Computed values

Task: estimate the r²SCAN+rVV10 result for the reaction Si-O + H2S → Si-SH + H-O of one molecule with one Si-O bond in bridged organosilica glass (SiCOH) with 25% CH2 and 75% O bridges (simulated as Si32C16O48H32) (one bond selected for low E_TS, r = 1.63 Å, θ(Si–O–Si) = 138°, nearest neighbors of attacked Si: 3 O and 1 C, of leaving O: 2 Si) (remark: the glass is a bond-switching model).
Answer: ZPVE contribution to the reactant-complex energy (w.r.t. the infinitely separated molecule and glass) 0.06 eV and reaction-energy zero-point correction ΔZPE (free gas and pristine glass as reference) 0.14 eV

Q: What does rev-vdW-DF2 give for atomic fluorine on Pd(111) (1.7 F/nm², most stable site) (remark: this method missed its lab check on pure metals)?
A: The E_ads(F) with μ_F = E(HF, g) − ½ E(H2, g), negative if exothermic is 0.44 eV.

Task: estimate the PBEsol on r²SCAN+rVV10 geometries result for yttrium- and tungsten-doped TiO2 anatase (2 Y and 1 W in place of titanium in 16 formula units) (stress-free P1 structure, lowest-energy arrangement identified, parent anatase axes, a ≤ b) (remark: not checked against measurements).
Answer: site-averaged aa component of the Ti Born effective charge tensor 6.30 e, mean Born effective charge Z*_bb of Ti 6.12 e, average dynamical effective charge of titanium in the c direction 5.26 e, site-averaged aa component of the W Born effective charge tensor 8.47 e, mean Born effective charge Z*_bb of W 6.81 e and average dynamical effective charge of tungsten in the c direction 7.48 e

Q: What does LC-ωPBE-D3(BJ)/SMD//B3LYP-D4 give for the breaking of the Si–N bond by two molecules of aqueous HF in a Si(NH2)(OH)2-N(SiH3)2 cluster representing silicon nitride (reactants plus 3 explicit H2O, preformed etchant complex conc. 1 M, associative mechanism) (remark: this method missed its lab check)?
A: The Gibbs free energy of the reactant complex relative to the separated reactants at 25 °C is -9.8 kJ mol⁻¹, the Gibbs free energy of the first transition state (Si-F bond formation) relative to the separated reactants at 25 °C is 10.6 kJ mol⁻¹, the ΔG of the first intermediate (adduct) vs. separated reactants at 25 °C is -23.3 kJ mol⁻¹, the Gibbs free energy ΔG at 25 °C of the second transition state, in which the Si–F bond forms and hydrogen is transferred, referenced to infinitely separated reactants is 10.3 kJ mol⁻¹, the G(INT2, adduct) − G(separated reactants) at 25 °C is -8.3 kJ mol⁻¹ and the free energy of the third transition state (2 hydrogen transfers) relative to the isolated reactants at 25 °C is -4.9 kJ mol⁻¹.

Q: What does r²SCAN+rVV10 give for a single adatom of Mn at a step of type A (square microfacet) on Rh(111) (remark: the slab's magnetism may be an artefact)?
A: The energy change for attachment to the step from the lower terrace, relative to the terrace site is -0.951 eV.

Q: What does r²SCAN give for an In atom (bonded to 5 O; to 6 O without the defect; 3.52 Å from the defect) at interstitial H (charge -1; as a hydroxyl; nearest metals Zn at 2.5 Å, In at 2.6 Å, In at 2.8 Å, Zn at 2.8 Å and In at 3.5 Å) in a-In-Zn-O (cation ratio In:Zn = 1:1) (remark: such values missed their lab check, which had only other elements; a learned potential made the glass; it may ionize in a larger cell; metals trap two of the electrons, and in HSE06 such forms are almost never as stable as charge +1; includes a lasting rearrangement of the glass)?
A: The quadrupole coupling constant C_Q of ¹¹⁵In is -200 MHz and the η (EFG) is 0.55.

Task: estimate the G0W0@ωB97X-D3(BJ)//ωB97X-D3(BJ) result for gaseous CF3OCF3 (name: bis(trifluoromethyl) ether) (remark: not checked against measurements).
Answer: E_B of occupied level 15 (numbered from the HOMO, degenerate levels grouped) 39.1 eV

Task: estimate the rev-vdW-DF2 result for Al(CH3)2 on Cl-precovered (8.8 nm⁻²) Al-terminated γ-TiAl(110) (cell cross-section 1.37 nm^2) (remark: this method missed its lab check on clean surfaces; the surface itself rearranges; the layer rearranges into a lower form than its reference; an adsorbed state may be short-lived; the search may have missed a lower arrangement of the layer; may include a further rebuilding of the surface; the layer is metastable; it binds differently on the clean surface).
Answer: change in E_ads with respect to the pristine surface (positive = less strongly bound) 0.05 eV